{"formula": "Ba3Si4", "sg": "P42/mnm", "case": "Cs_Ba defect (site 2 of 3), sublattice concentration 1/12", "xc": "MACE-MPA-0 (machine-learned potential)", "ΔE_sub [eV]": 1.26}
{"formula": "hafnium titanate", "sg": "P21", "case": "neutral V_O defect (site 4 of 4), 24-atom supercell, referenced to the pure elements", "xc": "vdW-DF", "remark": "doubtful: it includes the strain energy of another functional's geometry", "defect formation energy [eV]": 5.44}
{"formula": "GaInSe2", "sg": "P4/mmm", "xc": "PBE", "a [Å]": 4.070, "unit-cell edge length c [Å]": 5.725, "mass per unit volume [g/cm³]": 5.998, "nearest-neighbor distance averaged over all atoms [Å]": 2.862, "shortest interatomic distance [Å]": 2.862}
{"formula": "AgTeSe2", "sg": "I4/mmm", "xc": "PET-OMAD-S (machine-learned potential)", "formation energy [eV per atom]": -0.02}
{"formula": "GaCsS2-mC16", "case": "neutral Cs_i defect, supercell of 32 atoms", "xc": "PBE", "max. displacement of host atoms [Å]": 1.575}
{"formula": "anatase HfO2", "sg": "I41/amd", "case": "neutral O vacancy, 30-atom cell, O-rich", "xc": "PBEsol", "remark": "doubtful: it includes the strain energy of another functional's geometry", "defect formation energy [eV]": 6.97}
{"formula": "diindium trisulfide(10-11) slab", "sg": "R-3c", "case": "8.2 Å thick film", "xc": "PBE", "CBM depth below vacuum [eV]": 5.28}
{"formula": "Ga3PAsSb(100) slab", "sg": "Imm2", "case": "4.0 Å thick film", "xc": "HSEsol", "computed smallest direct gap [eV]": 1.633}
{"formula": "Cd3SSe2", "sg": "Imm2", "case": "(100) surface, 6.5 Å film", "xc": "PBE", "ionization potential [eV]": 5.73}
{"formula": "CrNaSe2", "case": "film, in (11-20) orientation,, thickness t ≈ 8 Å (ordered-cell indices), Hg substitution at the outermost Na sites", "xc": "PBE", "net magnetic moment μ [μ_B/atom]": 0.62}
{"formula": "MoNbSe4", "sg": "P-6m2", "case": "neutral Mo_Se defect (next to 3 Mo), supercell of 24 atoms", "xc": "rev-vdW-DF2", "mean outward relaxation of the nearest neighbours around the defect [Å]": -0.162, "max. displacement of host atoms [Å]": 0.183}
{"formula": "GaLuO3", "sg": "R3c", "xc": "PBEsol", "mean atomic volume [A^3/atom]": 11.1}
{"formula": "ZnMgSe2(11-20) slab", "sg": "P3m1", "case": "8.2 Å thick film", "xc": "PBE", "CBM depth below vacuum [eV]": 3.57}
{"formula": "HfZr5N6", "sg": "C2/m", "xc": "PBEsol", "mean atomic volume [A^3/atom]": 11.7}
{"formula": "IrV3O8", "sg": "P2/m", "xc": "LDA", "mass per unit volume [g/cm³]": 6.815, "nearest-neighbor distance averaged over all atoms [Å]": 1.883, "a [Å]": 4.503, "lattice parameter b [Å]": 2.840, "unit-cell edge length c [Å]": 9.011, "∠(a, c) of the conventional cell [degrees]": 90.13}
{"formula": "RuFeNiAl", "sg": "F-43m", "case": "Ir substituting for Ru, 1 in 8", "xc": "PBE", "a [Å]": 5.886, "mean distance between the dopant and its 8 nearest neighbours [Å]": 2.558, "per-atom volume change ΔV/V0 [%]": 0.229}